diamond cubic Si in Fd-3m, cubic, Zr in an interstitial position, charge +1, spin 3/2, about Td symmetry, nucleus: Si with 4 Si at 2.32 to 2.47 Å and 1 Zr at 2.53 Å, 2.53 Å from the atom with the most spin, mean of 4 alike | DD-PBE0 on HSE06 geometries | net spin within the atom's Voronoi cell: 0.076 electrons
beta-SiC, missing Si atom, 3C polytype, charge -1, spin 3/2, about Td symmetry, nucleus: Si with 4 C at 1.88 to 1.89 Å, 3.58 Å from the atom with the most spin, mean of 6 alike | PBEsol on HSE06 geometries | net spin within the atom's Voronoi cell: 0.001 electrons